Simulation summary

formula	symmetry	system	method	remark	result
alpha-quartz SiO2	P3_221	complex of a C atom occupying a Si lattice site and K at an interstitial site (C_Si–K_i), most stable configuration of each charge state	DFT-r2SCAN	depends on the cell's size; not checked against measurements	lowest eigenvalue of the elastic dipole tensor in charge state +1, with the Fermi level at the VBM (positive for lattice expansion) -4.4 eV; middle eigenvalue of the elastic dipole tensor, charge state +1, EF at the valence band maximum (positive for lattice expansion) -3.6 eV; maximum principal elastic dipole, charge +1, EF − E_VBM = 0 (positive for expansion) 6.4 eV
4H-SiC	-	complex of a Be atom occupying a Si lattice site and O at an interstitial site (Be_Si–O_i), most stable configuration of each charge state	DFT-r2SCAN	not checked against measurements	lowest eigenvalue of the elastic dipole tensor in charge state -1, with the Fermi level at the VBM (positive for lattice expansion) 4.2 eV; middle eigenvalue of the elastic dipole tensor, charge state -1, EF at the valence band maximum (positive for lattice expansion) 6.1 eV; maximum principal elastic dipole, charge -1, EF − E_VBM = 0 (positive for expansion) 25.3 eV